Computed values

Calculations on Mn2GeO6 (space group P-31m) with r2SCAN meta-GGA yield a modulus of rigidity of 150 GPa and a Young's modulus of elasticity of 377 GPa.